First-principles data

| crystal | space group | case | method | remark | result |
|---|---|---|---|---|---|
| a-InGaZnO (In:Ga:Zn = 1:3:2) | - | In atom (with a share of the trapped electrons; neighbours O at 2.15, 2.22, 2.23 and 2.36 Å; nearest metal Zn at 2.52 Å; 2.73 Å from the defect) at an O vacancy holding one H (charge -1; as H on metal; the missing O was bonded to 1 In, 1 Ga and 2 Zn; nearest metals Ga at 1.5 Å, Zn at 1.9 Å, Zn at 2.6 Å, In at 2.7 Å and Ga at 3.6 Å) | HSE06 ΔSCF on r2SCAN geometries | not checked against measurements; a learned potential made the glass; it may ionize in a larger cell; metals trap two of the electrons, and in HSE06 such forms are almost never as stable as charge +1; without the cell's charged background, about 0.2 eV higher per unit of positive charge | core-level In 3d binding-energy shift (relative to its element's mean in the defect-free film) -0.90 eV |
| LaCl₃(101̄0) surface | - | reaction La(PMe3)2* + 3 Cl* → La vacancy + LaCl3(PMe3)2(g) at a top La atom (originally bonded to 8 Cl), surface unit cell of 1.96 nm² | HSE06-D3(BJ)//r2SCAN+rVV10 | not checked against measurements; a state may be metastable | desorption energy of the etch product 4.19 eV |
| platinum interstitial in amorphous Ta₂N | - | optimized from starting points in the largest free-volume pockets, avg. over sites | PBEsol on r2SCAN geometries | not checked against measurements; a learned potential made the glass | solution energy (against bulk Pt) -1.07 eV |
| silicon nitride wet-etch step in which aqueous HF with H₃PO₄ breaks the Si-N bond of the model cluster Si(NHSiH₃)₂(OH)-NHSiH₃ | - | 3 further explicit waters, etchant at 1 mol/L, its parts already together, a second alternative to the lowest path found, associative path | PBE0-D3(BJ)/SMD//B3LYP-D4 | this method missed its lab check; ωB97M-V's Si-N barriers are far below those from measured etch rates | Gibbs energy barrier at 25 °C (largest rise from the reactants or any minimum reached first) 50.7 kJ/mol |
| amorphous SiO₂ with 4.1 OH/nm² | - | reaction O-[C3H9Si]* + MoO2Cl2 → O-MoO2Cl* + [C3H9Si]Cl at a full inhibitor layer of hexamethyldisilazane (bound by SiMe3(NHSiMe3) + H* → SiC3H9* + SiC3H11N; 2.8 per nm²), less one molecule per cell,, 1.45 nm² surface unit cell | r2SCAN+rVV10 | not checked against measurements; one patch of a glass that a learned potential made; the slab has a lower form | transition-state energy (relative to the separated reactants) 0.93 eV; activation barrier (from the adsorbed state) 1.45 eV; reaction energy (from the separated reactants to the adsorbed products) -0.43 eV; reaction energy (from the separated reactants to the separated products) 0.21 eV |
| an isolated pair of neutral N and Ni atoms | - | lowest electronic state found, relative to the separate atoms | scalar-relativistic Hartree-Fock | not checked against measurements | interaction energy (0.125 Å apart) 9506.5 eV; interaction energy (0.15 Å apart) 6880.1 eV; interaction energy (0.2 Å apart) 3899.1 eV; interaction energy (0.25 Å apart) 2402.7 eV; interaction energy (0.3 Å apart) 1588.8 eV; interaction energy (0.35 Å apart) 1107.2 eV |
| bare Si(100) slab with p(2×2) dimer buckling | - | N atom (in C9H24HfN3; bonded to 2 C and Hf; one of 2 alike) of the adsorbed product of the step Hf(NEtMe)4 → Hf(NEtMe)3* + NEtMe*, adsorption density 0.85 nm⁻² | PBEsol ΔSCF on r2SCAN+rVV10 geometries | not checked against measurements; the product may have lower forms | core-level N 1s binding-energy shift (relative to N bonded to 2 C and Hf in gaseous Hf(NEtMe)4) 0.58 eV |
| monoclinic YAl₃N₄ | No. 8 | Fe-on-Al substitution (Fe_{Al}), atomically ordered alloy, substitution at the 2a Wyckoff site, 4 neighbouring N atoms, average site–N distance 1.96 Å | HSE06 | this method missed its lab check on levels | zero phonon line (hole capture at charge -1) 2.31 eV; relaxation energy (hole capture at charge -1) 0.70 eV; mean phonon energy (hole capture at charge -1) 68 meV; lower bound on the Huang Rhys factor (hole capture at charge -1) 10.2; classical barrier to nonradiative capture (hole capture at charge -1) 0.93 eV; emission peak if radiative (hole capture at charge -1) 1.61 eV |
| N₂H₄ adsorbed on Mo(110) with a precoverage of 2.7 CH₂CHCH₂ nm⁻² | - | 1.12 nm² surface supercell | rev-vdW-DF2 | this method missed its lab check on clean surfaces | adsorption energy (negative if bound) -1.10 eV; change in adsorption energy from the clean surface (positive if weaker) 0.64 eV |
| O–Xe pair (neutral atoms, isolated) | - | state: lowest found, energy reference: free atoms | scalar-relativistic ωB97M-V | not checked against measurements | interaction energy (1.8 Å apart) 0.578 eV; interaction energy (2 Å apart) 0.508 eV; interaction energy (2.2 Å apart) 0.666 eV; interaction energy (2.4 Å apart) 0.295 eV; interaction energy (2.6 Å apart) 0.112 eV; interaction energy (2.8 Å apart) 0.025 eV |
| reaction Ru(EtCp)(dmpd)* + O* → Ru(cyclo[C(CHCH3)CHCHCHCH])(dmpd)* + OH* on Ru(10-11) | - | dmpd: 2,4-dimethylpentadienyl | optB88-vdW//rev-vdW-DF2 | this method puts whole depositions too far uphill; close to its periodic image, so may depend on the cell's size | reaction energy (each species adsorbed separately) -2.31 eV |
| P6_3mc ZnO with a substitutional Mo_Zn concentration of 8.8×10²⁰ cm⁻³ (2.08% of Zn sites) | - | periodic charge-neutral doping, pristine r2SCAN lattice constants, SOC not included | r2SCAN | not checked against measurements | mean energy of the second-lowest minority-spin Mo d level in the conduction band (above the valence band edge) 3.22 eV; bottom of the second-lowest minority-spin Mo d level in the conduction band (above the valence band edge) 3.19 eV; top of the second-lowest minority-spin Mo d level in the conduction band (above the valence band edge) 3.49 eV; filling of the second-lowest minority-spin Mo d level in the conduction band 0.0 %; share on Mo of the second-lowest minority-spin Mo d level in the conduction band 71 % |